Computed values

## Zn at the coincidence boundary between Cu (111) and Ru (0001), one solute atom per 0.72 nm², matched at 13:12 surface cells, rotated by 16.1°, Ru strained by -2.7% and -2.7%
RPBE results
remark: the same calculation in r2SCAN missed its lab check; an idealized interface, with no sites tried inside the Ru; the conductor would break within itself first
Rice-Wang change in the work of separation per solute atom (negative if embrittling) (solute on the Ru fracture surface): 0.06 eV

## H-transfer step from adsorbed CH3NCH2 to the W(110) surface, CH3NCH2* → CH3NCH* + H*
RPBE//rev-vdW-DF2 results
remark: not checked against measurements
reaction energy (each species adsorbed separately): -0.67 eV